Simulation summary

Task: estimate the r2SCAN+U result for the (01-12) surface of HgNiO2 in R-3m.
Answer: surface energy γ 0.5 J m⁻²

Task: estimate the r2SCAN+rVV10 result for orthorhombic CsGaSb3As in Pnma (temperature: 300).
Answer: lattice contribution to the c-axis thermal conductivity at 300 K from Boltzmann transport theory at the r2SCAN level 0.89 W/mK

Q: What does r2SCAN+rVV10 give for the (01-14) surface plane of trigonal PtSnS4 in P-3m1?
A: The surface energy γ is 0.6 J m⁻².

Task: estimate the r2SCAN meta-GGA result for tetragonal MgMn4S5 in I4/mmm.
Answer: net spin moment 0.0 Bohr magnetons per atom

Q: What does r2SCAN meta-GGA give for orthorhombic Mg2SbN in Cmcm?
A: The net spin moment is 0.0 Bohr magnetons per atom.

Q: What does r2SCAN+rVV10 give for the (010) surface plane of orthorhombic CsBaLaTe7 in Cmcm?
A: The work function is 5.3 eV.

Q: What does phonons at Γ and the response to a field (r2SCAN) give for Li3Sr2NbP4 in P-3m1 (temperature: 900, bands: hse06, carriers: holes, doping: 19)?
A: The low-frequency dielectric constant used as input to AMSET is 15.4 and the effective polar phonon energy is 30 meV.

Task: estimate the HSE06 hybrid DFT result for tetragonal Ag5(PO4)Se in P4/nmm.
Answer: theoretical minimum direct band gap 1.72 eV